- wurtzite AlN containing 41.7 at.% scandium relative to total cations, -3% biaxially strained (0001) film, disorder represented by a single Al28Sc20N48 SQS, concerted polarization flip through the flat-layered hexagonal structure: r²SCAN+rVV10 Psp (half the switching charge along c) 123.4 μC/cm2, average relative displacement of anions and cations on polarization reversal 1.217 Å, Z* of an anion averaged over its travel -2.92 e
- wurtzite Al0.67Sc0.33N containing 8.33 at.% yttrium relative to total cations, zero external stress, single Al28Sc16Y4N48 SQS cell, concerted ferroelectric switching via layered hexagonal geometry: r²SCAN+rVV10 Psp (half the switching charge along c) 101.2 μC/cm2, average relative displacement of anions and cations on polarization reversal 1.003 Å, Z* of an anion averaged over its travel -3.03 e
- wurtzite AlN containing 16.7 at.% yttrium relative to total cations, -2% biaxially strained (0001) film, disorder represented by a single Al40Y8N48 SQS, concerted polarization flip through the flat-layered hexagonal structure: LDA Psp (half the switching charge along c) 132.3 μC/cm2
- hexagonal wurtzite GaN containing scandium on 50% of cation sites, arranged as whole columns along [0001], stress-free Ga24Sc24N48 supercell, coherent polarization reversal via the layered hexagonal structure: LDA Psp (half the switching charge along c) 103.5 μC/cm2
- Zn/O co-substituted wurtzite GaN (4.17% of cation sites Zn, 4.17% of anion sites O), zero external stress, single Ga46Zn2N46O2 SQS cell, concerted ferroelectric switching via layered hexagonal geometry: PBEsol Psp (half the switching charge along c) 131.5 μC/cm2
- wurtzite Al0.75Sc0.25N containing 33.3 at.% gallium relative to total cations, zero external stress, single Al20Ga16Sc12N48 SQS cell, concerted ferroelectric switching via layered hexagonal geometry: LDA Psp (half the switching charge along c) 121.7 μC/cm2
- wurtzite ZnO containing 66.7 at.% magnesium relative to total cations, -1% biaxially strained (0001) film, disorder represented by a single Mg32Zn16O48 SQS, concerted polarization flip through the flat-layered hexagonal structure: PBEsol Psp (half the switching charge along c) 82.9 μC/cm2
- Y-doped polar orthorhombic HfO2 (Pca2₁) with Y on 12.5% of cation sites and charge-compensating vacancies on 3.12% of O sites, stress-free, one Hf28Y4O62 SQS, homogeneous ferroelectric reversal along the tetragonal-mediated path: PBEsol Psp (half the switching charge along c) 37.9 μC/cm2
- wurtzite AlN containing 8.33 at.% scandium relative to total cations, +2% biaxially strained (0001) film, disorder represented by a single Al44Sc4N48 SQS, concerted polarization flip through the flat-layered hexagonal structure: r²SCAN Psp (half the switching charge along c) 119.2 μC/cm2
- wurtzite AlN with Zn on 18.8% of the cation sites and compensating vacancies on 6.25% of the N sites, stress-free, one quasi-random Al39Zn9N45 cell, uniform polarization reversal through the layered hexagonal structure: PBEsol Psp (half the switching charge along c) 116.1 μC/cm2
- polar orthorhombic (Pca21) ZrO2, (111) film at +3% biaxial strain, uniform polarization reversal with the polar and spacer layers swapping roles: r²SCAN (remark: not checked against measurements) Psp (half the switching charge along c) 38.9 μC/cm2
- wurtzite Al0.75Sc0.25N containing 12.5 at.% boron relative to total cations, zero external stress, single Al30Sc12B6N48 SQS cell, concerted ferroelectric switching via layered hexagonal geometry: LDA Psp (half the switching charge along c) 113.3 μC/cm2
- wurtzite AlN containing 16.7 at.% boron relative to total cations, +2% biaxially strained (0001) film, disorder represented by a single Al40B8N48 SQS, concerted polarization flip through the flat-layered hexagonal structure: LDA Psp (half the switching charge along c) 134.6 μC/cm2
- wurtzite AlN containing 16.7 at.% gallium relative to total cations, zero external stress, single Al40Ga8N48 SQS cell, concerted ferroelectric switching via layered hexagonal geometry: PBEsol Psp (half the switching charge along c) 134.5 μC/cm2
- wurtzite ZnO containing 58.3 at.% magnesium relative to total cations, zero external stress, single Mg28Zn20O48 SQS cell, concerted ferroelectric switching via layered hexagonal geometry: r²SCAN Psp (half the switching charge along c) 79.6 μC/cm2
- wurtzite AlN with Sc on 25% of the cation sites, stress-free, one quasi-random Al36Sc12N48 cell, uniform polarization reversal through the layered hexagonal structure: r²SCAN+rVV10 Psp (half the switching charge along c) 116.9 μC/cm2, average relative displacement of anions and cations on polarization reversal 1.090 Å, Z* of an anion averaged over its travel -3.00 e
- hexagonal wurtzite AlN, (0001) layer under equibiaxial strain of -3%, domain-wall-free polarity inversion through the h-BN-like layered structure: r²SCAN Psp (half the switching charge along c) 149.4 μC/cm2
- wurtzite Al0.75Sc0.25N containing 16.7 at.% gallium relative to total cations, +3% biaxially strained (0001) film, disorder represented by a single Al28Sc12Ga8N48 SQS, concerted polarization flip through the flat-layered hexagonal structure: r²SCAN Psp (half the switching charge along c) 101.8 μC/cm2
- wurtzite GaN containing 8.33 at.% yttrium relative to total cations, +3% biaxially strained (0001) film, disorder represented by a single Ga44Y4N48 SQS, concerted polarization flip through the flat-layered hexagonal structure: r²SCAN+rVV10 Psp (half the switching charge along c) 115.2 μC/cm2, average relative displacement of anions and cations on polarization reversal 1.142 Å, Z* of an anion averaged over its travel -3.09 e
- wurtzite Ga0.75Sc0.25N containing 12.5 at.% yttrium relative to total cations, zero external stress, single Ga30Sc12Y6N48 SQS cell, concerted ferroelectric switching via layered hexagonal geometry: r²SCAN+rVV10 Psp (half the switching charge along c) 106.8 μC/cm2, average relative displacement of anions and cations on polarization reversal 1.115 Å, Z* of an anion averaged over its travel -3.04 e
- Mg/O co-substituted wurtzite GaN (8.33% of cation sites Mg, 8.33% of anion sites O), zero external stress, single Ga44Mg4N44O4 SQS cell, concerted ferroelectric switching via layered hexagonal geometry: LDA Psp (half the switching charge along c) 130.7 μC/cm2
- wurtzite ZnO containing 50 at.% magnesium relative to total cations, 0% biaxially strained (0001) film, disorder represented by a single Zn24Mg24O48 SQS, concerted polarization flip through the flat-layered hexagonal structure: PBEsol Psp (half the switching charge along c) 80.6 μC/cm2
- wurtzite GaN containing 33.3 at.% scandium relative to total cations, -3% biaxially strained (0001) film, disorder represented by a single Ga32Sc16N48 SQS, concerted polarization flip through the flat-layered hexagonal structure: r²SCAN+rVV10 Psp (half the switching charge along c) 131.6 μC/cm2, average relative displacement of anions and cations on polarization reversal 1.351 Å, Z* of an anion averaged over its travel -2.88 e
- wurtzite Zn0.67Mg0.33O doped with Y (4.17% of cation sites), charge-compensated by cation vacancies (2.08% of cation sites), zero external stress, single Zn29Mg16Y2O48 SQS cell, concerted ferroelectric switching via layered hexagonal geometry: r²SCAN Psp (half the switching charge along c) 72.5 μC/cm2
- wurtzite Al0.75Sc0.25N with Y on 8.33% of the cation sites, (0001) film at -1% biaxial strain, one quasi-random Al32Sc12Y4N48 cell, uniform polarization reversal through the layered hexagonal structure: r²SCAN Psp (half the switching charge along c) 115.3 μC/cm2
- wurtzite AlN containing 16.7 at.% scandium relative to total cations, -2% biaxially strained (0001) film, disorder represented by a single Al40Sc8N48 SQS, concerted polarization flip through the flat-layered hexagonal structure: PBEsol Psp (half the switching charge along c) 133.7 μC/cm2
- wurtzite AlN with B on 4.17% of the cation sites, (0001) film at +1% biaxial strain, one quasi-random Al46B2N48 cell, uniform polarization reversal through the layered hexagonal structure: r²SCAN+rVV10 Psp (half the switching charge along c) 132.5 μC/cm2, average relative displacement of anions and cations on polarization reversal 1.139 Å, Z* of an anion averaged over its travel -2.99 e
- layer-ordered wurtzite AlN with B on 8.33% of cation sites, filling one basal plane after the next adjacent one, stress-free Al44B4N48 supercell, coherent polarization reversal via the layered hexagonal structure: LDA Psp (half the switching charge along c) 140.8 μC/cm2
- wurtzite Al0.67Sc0.33N with 12.5% Mg on the cation sublattice compensated by V_N on 4.17% of N sites, zero external stress, single Al26Sc16Mg6N46 SQS cell, concerted ferroelectric switching via layered hexagonal geometry: r²SCAN Psp (half the switching charge along c) 83.6 μC/cm2
- wurtzite Al0.67Sc0.33N with Ga on 8.33% of the cation sites, (0001) film at -3% biaxial strain, one quasi-random Al28Sc16Ga4N48 cell, uniform polarization reversal through the layered hexagonal structure: LDA Psp (half the switching charge along c) 130.5 μC/cm2
- wurtzite AlN containing 6.25 at.% boron relative to total cations, zero external stress, single Al45B3N48 SQS cell, concerted ferroelectric switching via layered hexagonal geometry: PBEsol Psp (half the switching charge along c) 137.1 μC/cm2
- wurtzite GaN containing 8.33 at.% boron relative to total cations, +3% biaxially strained (0001) film, disorder represented by a single Ga44B4N48 SQS, concerted polarization flip through the flat-layered hexagonal structure: r²SCAN+rVV10 Psp (half the switching charge along c) 127.8 μC/cm2, average relative displacement of anions and cations on polarization reversal 1.172 Å, Z* of an anion averaged over its travel -3.06 e